Computed values

DFT (PBE) gives SrBaRhO4 (I4mm) (remark: doubtful) a spin polarisation near the Fermi level of -23.74 % and a largest spin moment on one atom of 0.362 μB. DFT (PBE) predicts that TiCo (Pm-3m) (remark: doubtful) has a spin polarisation near the Fermi level of 21.04 %. DFT (PBE) gives As substituting for Si in Fe3Si (Fm-3m) (1 in 8) (remark: doubtful: the average over energy may be far from the value at the Fermi level itself, and can even change the other way) a spin polarisation near the Fermi level of 26.08 %. DFT (PBEsol) predicts that a L12 PtNi3(111) slab (Pm-3m) (10.6 Å film) has a spin polarisation near the Fermi level of -71.02 % and a largest spin moment on one atom of 0.760 μB.